Calculations on bis(ethylbenzene)molybdenum adsorbed on bare a-HfO2 (10 Pa gas pressure, 1.19 nm² cell) with transition-state theory on HSE06-D3(BJ)//r²SCAN+rVV10 (remark: not checked against measurements; crowded by its periodic images; one patch of a glass that a learned potential made) yield a log10(equilibrium coverage) of the molecularly adsorbed species at 250 °C, as a fraction of sites and with reactions neglected of 0.0.
Calculations on the reaction C6H17N2Si* → CH2* + C5H15N2Si* at a full inhibitor layer of bis(dimethylamino)dimethylsilane (bound by SiMe2(NMe2)2 → SiC6H17N2* + ½ H2; 1.2 per nm²) on bare Pt(111) (1.67 nm² cell) with transition-state theory on r²SCAN+rVV10 (remark: this method missed its lab check on layers' densities and losses; the products may lie far above their lowest places; with estimated vibrations) yield a log10 of the back-reaction rate constant in s⁻¹ at 250 °C of 0.8.
Calculations on the reaction Ru(tmm)(CO)3 → Ru(tmm)(CO)2* + CO (Ru(tmm)(CO)3 = tricarbonyl(trimethylenemethane)ruthenium) on hydroxylated rutile SnO2(110), with 4.7 terminal OH and 4.7 bridging OH per nm² (10 Pa gas pressure, 1.29 nm² cell) with transition-state theory on rev-vdW-DF2//r²SCAN+rVV10 (remark: not checked against measurements; sensitive to the slab's thickness; with estimated vibrations) yield a −k_B d ln k_des/d(1/T) of the gaseous product at 250 °C of 0.15 eV and a log10 of the rate coefficient for desorption of the gaseous product in s⁻¹ at 250 °C of 11.7.
With r²SCAN+rVV10, we obtain for an inhibitor layer of octylphosphonic acid (bound by OctPO3H2 → PC8H18O3* + ½ H2) on bare TiN(100) surface (1.78 nm² periodic slab model) (remark: this method missed its lab check on layers' densities and losses; its electronic state is in doubt) a differential reaction energy per molecule between coverages of 0 and 0.6 nm⁻² of -3.73 eV.
With r²SCAN+rVV10, we obtain for the reaction Ir(MeCp)(chd) → C12H14Ir* + H* (by C-H scission; Ir(MeCp)(chd) = (1,3-cyclohexadiene)(methylcyclopentadienyl)iridium) on bare Ru(0001) (1.01 nm² cell) (remark: this method missed its lab check on barriers; a higher saddle may lie on the way; crowded by its periodic images; the adsorbed molecule has a nearly broken bond) a transition-state energy relative to the adsorbed state of 1.14 eV.
Calculations on the reaction Mo(CO)6 → Mo(CO)5* + CO on Si(100)-(2×1), with one NH2 and one H on each dimer, and every NH2 on the same side of the row (1.18 nm² cell) with rev-vdW-DF2//r²SCAN+rVV10 (remark: not checked against measurements) yield a final-state energy with products adsorbed, relative to reactants at infinite separation of 0.21 eV, an E(separated products) − E(separated reactants) of 0.34 eV and a gaseous product desorption energy of 0.13 eV.
Calculations on the reaction HfCl4 → HfCl3* + Cl* at a full inhibitor layer of acetone (bound by acetone → C3H5O* + ½ H2; 4.7 per nm²), less one molecule per cell, on bare W(110) slab (10 Pa gas pressure, 1.48 nm² cell) with transition-state theory on rev-vdW-DF2//r²SCAN+rVV10 (remark: not checked against measurements; a lower path may exist; from a constrained structure, not a true saddle; no saddle was found; with estimated vibrations) yield a lg(r_f / s⁻¹) per site, reverse reaction excluded, T = 250 °C of 2.1.
With HSE06-D3(BJ)//r²SCAN+rVV10, we obtain for the reaction [C6H5N]H* + Hf(NMe2)4 → [C6H5N]Hf(NMe2)3* + HNMe2 (Hf(NMe2)4 = tetrakis(dimethylamido)hafnium) at a full inhibitor layer of aniline (bound by aniline + OH* → C6H6N* + H2O; 3.3 per nm²) on hydroxylated hexagonal La2O3(0001), with 10.0 OH per nm² (1.20 nm² cell) (remark: not checked against measurements; other bonds change too; the slab has a lower form; the surface has many forms, and lower ones may exist) a final-state energy with products adsorbed, relative to reactants at infinite separation of 0.93 eV and an E(separated products) − E(separated reactants) of 0.56 eV.
Calculations on bis(ethylcyclopentadienyl)ruthenium adsorbed on a full inhibitor layer of 3-hexyne (bound by hexyne + H* → C6H11*; 2.7 per nm²) on amorphous WO3 with 4.1 OH per nm² (a model of tungsten's native oxide) (1.46 nm² cell) with rev-vdW-DF2//r²SCAN+rVV10 (remark: not checked against measurements; one patch of a glass that a learned potential made) yield an adsorption energy for molecular (undissociated) adsorption, negative if favourable of -0.72 eV.
With transition-state theory on ωB97M-V//r²SCAN+rVV10, we obtain for the reaction Mo(CO)2(NO)* + H2 → MoH(CO)2(NO)* + H* (with that H on an atom that held the fragment) on methylated amorphous SiO2 (a model of SiOCH), with 2.8 Si-CH3 and 1.4 OH per nm², carrying the product of O-H* + Mo(MeCp)(CO)2(NO) → O-Mo(CO)2(NO)* + MeCpH (10 Pa gas pressure, 1.45 nm² cell) (remark: not checked against measurements; one patch of a glass that a learned potential made; the slab may have a lower form; with estimated vibrations) a log k (base 10, k in s⁻¹) for the surface reaction from the adsorbed state at 250 °C of 3.3.
Calculations on the reaction Ru(tmm)(CO)3 → Ru(tmm)(CO)2* + CO* (Ru(tmm)(CO)3 = tricarbonyl(trimethylenemethane)ruthenium) at a full inhibitor layer of 1-hexene (bound by BuCHCH2 → C6H11* + ½ H2; 2.7 per nm²), less one molecule per cell, on bare Cu(111) slab (10 Pa gas pressure, 1.48 nm² cell) with transition-state theory on optB88-vdW//r²SCAN+rVV10 (remark: not checked against measurements; an unconfirmed saddle; the inhibitors move aside, over an unknown barrier; the product can fall back, so it assumes a further step that takes 1 s; with estimated vibrations) yield a base-10 logarithm of the per-site net rate in s⁻¹ at 150 °C, assuming no competing reactions of 0.1, a base-10 logarithm of the per-site net rate in s⁻¹ at 250 °C, assuming no competing reactions of -1.6 and a base-10 logarithm of the per-site net rate in s⁻¹ at 350 °C, assuming no competing reactions of -3.4.
Calculations on the reaction [C4H9S]* + HfCl4 → Cl* + [C4H9S]HfCl3 at a full inhibitor layer of butanethiol (bound by BuSH → C4H9S* + ½ H2; 5.7 per nm²) on bare Ir(111) slab (1.59 nm² periodic slab model) with r²SCAN+rVV10 (remark: not checked against measurements; the top may be a constrained point on the way into the layer) yield an apparent activation energy relative to the separated reactants of 2.40 eV.
With r²SCAN+rVV10, we obtain for the reaction MoO2(acac)2 → C10H13MoO6* + H* (by C-H scission, with the H going to the surface's N; MoO2(acac)2 = bis(acetylacetonato)dioxomolybdenum) on bare cubic TaN(100), distorted (1.54 nm² cell) (remark: other bonds change too; the ideal slab's distortion is peculiar to this cell) a r(H–N) for the bond formed, product structure of 1.02 Å.
With transition-state theory on r²SCAN+rVV10, we obtain for MoCl5 adsorbed on a full inhibitor layer of butanethiol (bound by BuSH + OH* → C4H9S* + H2O; 3.8 per nm²), less one molecule per cell, on disordered RuO2 layer on Ru(0001), with 3.8 OH per nm² (a model of ruthenium's native oxide) (1.57 nm² cell) (remark: not checked against measurements; it binds more strongly between the inhibitors; its electronic state is in doubt; one patch of a glass that a learned potential made; rates may be too high at low temperature; the adsorbed precursor is ionized, so this holds only at about one per cell; the reference layer relaxed to a lower form; with estimated vibrations) an Arrhenius E_a for molecular desorption at 400 °C of 0.97 eV, a log10 of the prefactor of molecular desorption in s⁻¹ at 400 °C of 16.8, a lg(k_des/s⁻¹), molecular desorption, T = 250 °C of 7.5, a lg(k_des/s⁻¹), molecular desorption, T = 400 °C of 9.6 and a lg(k_des/s⁻¹), molecular desorption, T = 550 °C of 10.9.
Calculations on the initial uptake of tetrakis(ethylmethylamido)hafnium with no inhibitor on bare Cu(111) versus 4H-SiC(0001), with one OH on each top Si atom (precursor at 10 Pa) with transition-state theory on optB88-vdW//r²SCAN+rVV10 (no better than guessing on published processes) (remark: r2SCAN+rVV10 missed its lab check on sticking probabilities; first steps on ideal surfaces, not a film's selectivity; this approach missed its lab check on selectivity; uptake on Cu(111) may be too high) yield a decades of uptake selectivity, Cu(111) over hydroxylated SiC, at 150 °C of 0.0, a decades of uptake selectivity, Cu(111) over hydroxylated SiC, at 250 °C of 0.0 and a decades of uptake selectivity, Cu(111) over hydroxylated SiC, at 350 °C of 0.1.
With ωB97M-V//r²SCAN+rVV10, we obtain for the reaction O-H* + MoO2Cl2 → O-MoO2Cl* + HCl at a full inhibitor layer of pinacolborane (bound by HBpin + H* → BC6H12O2* + H2; 2.7 per nm²) on a-Al2O3 with a surface OH coverage of 7.2 per nm² (1.11 nm² periodic slab model) (remark: not checked against measurements; one patch of a glass that a learned potential made; the slab has a lower form) a final-state energy with products adsorbed, relative to reactants at infinite separation of -0.09 eV and an E(separated products) − E(separated reactants) of 0.03 eV.
Calculations on the reaction HfCl4 → HfCl3* + Cl* at a full inhibitor layer of pyridine (bound by pyridine → C5H4N* + H*; 3.8 per nm²), less one molecule per cell, on clean (001) surface of C54-type TiSi2 (1.57 nm² periodic slab model) with r²SCAN+rVV10 (remark: not checked against measurements; a higher saddle may lie on the way; the slab has a lower form) yield a transition-state energy relative to the adsorbed state of 1.67 eV.
With RPBE//r²SCAN+rVV10, we obtain for the reaction HfCp(NMe2)3 → Hf(C5H5)(NMe2)2* + NMe2* (with further changes of bonds; HfCp(NMe2)3 = (cyclopentadienyl)tris(dimethylamido)hafnium) on bare NiSi(010), in the setting Pnma, whose b is the shortest axis (1.13 nm² cell) (remark: not checked against measurements; other bonds change too; the slab has a lower form) a final-state energy with products adsorbed, relative to reactants at infinite separation of 1.75 eV.
With transition-state theory on r²SCAN+rVV10, we obtain for the reaction Ru(dmbd)(CO)3 → RuC9H10O3* (in which its C bonds to the surface's O; Ru(dmbd)(CO)3 = tricarbonyl(2,3-dimethylbutadiene)ruthenium) on a-InGaZnO4 with a surface OH coverage of 6.9 per nm² (10 Pa gas pressure, 1.16 nm² cell) (remark: this method missed its lab check on sticking probabilities; one patch of a glass that a learned potential made; the slab has a lower form; with estimated vibrations) an Arrhenius activation energy at 250 °C, relative to the adsorbed state of 0.92 eV, a log10 A (s⁻¹), reaction from the adsorbed state, 250 °C of 11.7, a log k (base 10, k in s⁻¹) for the surface reaction from the adsorbed state at 250 °C of 2.8, a log10 of the back-reaction rate constant in s⁻¹ at 250 °C of 6.4 and a lg(r_f / s⁻¹) per site, reverse reaction excluded, T = 250 °C of -3.2.
Calculations on the reaction N-H* + Hf(NMe2)4 → N-Hf(NMe2)3* + HNMe2 (Hf(NMe2)4 = tetrakis(dimethylamido)hafnium) at a full inhibitor layer of 1,2-ethanedithiol (bound by ethanedithiol + NH2* → C2H5S2* + NH3; 3.4 per nm²) on a-Si3N4 with 4.3 NH2/nm² and 4.3 NH/nm² (10 Pa gas pressure, 1.16 nm² cell) with transition-state theory on r²SCAN+rVV10 (remark: not checked against measurements; an unconfirmed saddle; its edge-sharing tetrahedra may be unusually reactive; one patch of a glass that a learned potential made; the reference layer relaxed to a lower form; the slab has a lower form; with estimated vibrations) yield a log10 A (s⁻¹), reaction from the adsorbed state, 250 °C of 9.4 and a log k (base 10, k in s⁻¹) for the surface reaction from the adsorbed state at 250 °C of -11.0.
Calculations on (1,3-cyclohexadiene)(p-cymene)ruthenium adsorbed on bare Co(0001) slab (10 Pa gas pressure, 1.47 nm² cell) with transition-state theory on optB88-vdW//r²SCAN+rVV10 (remark: not checked against measurements; a lower, reacted state exists) yield a log10(equilibrium coverage) of the molecularly adsorbed species at 250 °C, as a fraction of sites and with reactions neglected of -2.9.
With HSE06-D3(BJ)//r²SCAN+rVV10, we obtain for the reaction Ru(tmm)(CO)3 → Ru(tmm)(CO)2* + CO (Ru(tmm)(CO)3 = tricarbonyl(trimethylenemethane)ruthenium) on GaN(0001) with 0.75 ML OH + 0.25 ML H2O on the surface Ga atoms (1.05 nm² periodic slab model) (remark: not checked against measurements; the polar slab has an unscreened field; the slab has a lower form) a final-state energy with products adsorbed, relative to reactants at infinite separation of 0.75 eV, an E(separated products) − E(separated reactants) of 0.92 eV and a gaseous product desorption energy of 0.17 eV.